Simulation summary

With PBE, we obtain for the (1 1 0) facet of Nowotny–Juza lithium zinc nitride (slab thickness = 8.7 Å) a surface energy of 1.02 J/m2. With PET-OMat-S (machine-learned potential), we obtain for the (0 1 0) facet of AuCuSn2 (Pnnm) (slab thickness = 10.9 Å) a surface energy of 0.58 J/m2. Calculations on the (0 0 1) facet of rock salt silver monochloride (slab thickness = 16.3 Å) with LDA (remark: doubtful: it includes the strain energy of another functional's geometry) yield a surface energy of 0.34 J/m2. Calculations on the (110) surface of CuCoAl2 (P4/mmm) (6.0 Å film) with MACE-MPA-0 (machine-learned potential) yield a surface energy of 1.50 J/m2. Calculations on the (1 0 0) facet of Ru2GeSi (P21) (slab thickness = 4.8 Å) with PBEsol (remark: doubtful: it includes the strain energy of another functional's geometry) yield a surface energy of 1.98 J/m2. With rigid-ion Morse (force field), we obtain for the (0001) surface of ilmenite-type ZnSnO3 (R-3) (9.4 Å film) a surface energy of 0.88 J/m2. With PBEsol, we obtain for the (1 1 0) facet of marshite (copper monoiodide) (slab thickness = 19.0 Å) a surface energy of 0.16 J/m2. With PW91, we obtain for the (11-20) facet of In2Bi (P63/mmc) (slab thickness = 5.4 Å) a surface energy of 0.30 J/m2.